Na2IrF6 (No. 162), ε_biax = +0.5% in the (0001) plane; hybrid DFT (HSE06); strain normal to the (0001) plane -0.498 %